First-principles data

Task: estimate the r2SCAN result for cubic SrRhAs (P2_13, cubic).
Answer: formation energy from the elements -1.01 eV atom⁻¹

Q: What does PBEsol give for orthorhombic PdPt7Sn (Imm2, orthorhombic)?
A: The formation energy from the elements is -0.18 eV atom⁻¹.

Task: estimate the AM05 result for rhombohedral Ba2SbBr (R-3m, rhombohedral) (remark: doubtful: it includes the strain energy of another functional's geometry).
Answer: formation energy from the elements -1.52 eV atom⁻¹

Q: What does RPA@r2SCAN give for orthorhombic V6MoMn (Cmmm, orthorhombic)?
A: The formation energy from the elements is -0.10 eV atom⁻¹.

Task: estimate the MACE-MPA-0 (machine-learned potential) result for rhombohedral GeZr3SnO10 (R3m, rhombohedral).
Answer: formation energy from the elements -2.62 eV atom⁻¹

Task: estimate the PET-OMat-S (machine-learned potential) result for La2NiPtGa4Al8 (I4/mmm).
Answer: formation energy from the elements -0.60 eV atom⁻¹

Task: estimate the r2SCAN+rVV10 result for Zr2Ni3 (Cmce).
Answer: formation energy from the elements -0.37 eV atom⁻¹

Q: What does PET-MAD-S 1.6 (machine-learned potential) give for triclinic Ag5Cd2 (P-1, triclinic)?
A: The formation energy from the elements is -0.03 eV atom⁻¹.

Task: estimate the vdW-DF2 result for tetragonal LuMn2Ge2 (I4/mmm, tetragonal) (remark: doubtful: it includes the strain energy of another functional's geometry).
Answer: formation energy from the elements -0.22 eV atom⁻¹

Task: estimate the r2SCAN result for orthorhombic Cs4AuH3 (Fmmm, orthorhombic) (Fmm2 order).
Answer: formation energy from the elements -0.25 eV atom⁻¹

Task: estimate the PBEsol+D3(BJ) result for Zn3HgSe4 (Fmm2) (Amm2 order) (remark: doubtful: it includes the strain energy of another functional's geometry).
Answer: formation energy from the elements -0.41 eV atom⁻¹

Task: estimate the LDA result for monoclinic Mg2Mn2S3Se (C2/m, monoclinic) (remark: doubtful: it includes the strain energy of another functional's geometry).
Answer: formation energy from the elements -0.99 eV atom⁻¹